[optB88-vdW] GaZn3Ba3 (space group #2), Zr_Ba defect (7-fold site), 1 of 12 replaced (remark: doubtful: it includes the strain energy of another functional's geometry): substitution energy = 1.56 eV
[rVV10] SnGeBi2Te5 (space group #160), Cl_Te defect (next to 6 Bi), 1 of 20 replaced: substitution energy = -0.74 eV
[MACE-MPA-0+D3(BJ) (machine-learned potential)] Ag2BaSiSe2Te2 (space group #5), Bi_Se defect, 1 of 8 replaced: substitution energy = 1.83 eV
[PBEsol] B20 GaPd, Sn_Ga defect, 1 of 16 replaced: substitution energy = 0.36 eV
[HSE06] zinc-blende HgSe (space group F-43m), Zn substituting for Hg, 1 in 16 (remark: doubtful: it includes the strain energy of another functional's geometry): substitution energy = -1.02 eV
[r2SCAN+SOC] In3Cu8Hf (space group #8), Sn_In defect (next to 12 Cu, 3 Hf and 1 In), 1 of 9 replaced (remark: doubtful: it includes the strain energy of another functional's geometry): substitution energy = 0.48 eV
[HSE06] Sc4Ru2GaSn (space group R-3m), Al substituting for Ga, 1 in 4: substitution energy = 0.19 eV
[MACE-MPA-0 (machine-learned potential)] Al2GaN2As (space group #156), Zn_Al defect (site 3 of 4), 1 of 16 replaced: substitution energy = 2.07 eV
[HSE06] HgCd4O5 (space group #12), N_O defect (next to 6 Cd), 1 of 15 replaced (remark: doubtful: it includes the strain energy of another functional's geometry): substitution energy = 5.27 eV
[LDA] In3Ga4P3As4 (space group Cm), Se substituting for P (site 2 of 3), 1 in 9 (remark: doubtful: it includes the strain energy of another functional's geometry): substitution energy = 0.07 eV
[HSE06] Pd5VAs (space group #123), Ag_Pd defect (11-fold site), 1 of 20 replaced: substitution energy = 1.12 eV
[r2SCAN] TiNb3Co7Cu (space group R3m), Li substituting for Cu, 1 in 4: substitution energy = 0.75 eV